Q: What does HSE06 hybrid DFT give for the V_Ga–H_i center in GaN (charge -1, spin 1/2, about C1 symmetry, nucleus: Ga with 4 N at 1.92 to 1.95 Å, 1.94 Å from the atom with the most spin) (remark: the sign means little, as η is near 1)?
A: The ⁶⁹Ga quadrupolar coupling constant CQ is 11.1 MHz and the η_EFG is 0.90.

Q: What does HSE06 hybrid DFT give for Sn on Ga's site next to a vacancy of Ga in InGaZnO4 (P2/m) (Ga and Zn ordered in rows, charge -1, spin 1/2, about C1 symmetry, nucleus: Ga with 5 O at 1.85 to 2.21 Å, 1.88 Å from the atom with the most spin) (remark: this charge is never the stable one)?
A: The ⁶⁹Ga quadrupolar coupling constant CQ is -13.6 MHz, the η_EFG is 0.23, the local spin population from Voronoi analysis is -0.010 electrons, the s contribution to the site's PAW-sphere spin magnetisation is -0.005 electrons, the site-projected net spin of p character (PAW sphere) is -0.010 electrons and the d-orbital spin population in the atom's PAW sphere is 0.002 electrons.

Q: What does PBEsol on HSE06 geometries give for V_Ga in beta-Ga2O3 (C2/m, No. 12) (charge +2, spin 3/2, on the Ga site with 4 O at a mean 1.84 Å, about C1 symmetry, nucleus: Ga with 4 O at 1.83 to 1.87 Å, 6.17 Å from the atom with the most spin, mean of 2 alike) (remark: a lower, rearranged state exists; the state is in doubt; the ground state is unsure)?
A: The ⁶⁹Ga quadrupolar coupling constant CQ is -20.7 MHz and the local spin population from Voronoi analysis is -0.002 electrons.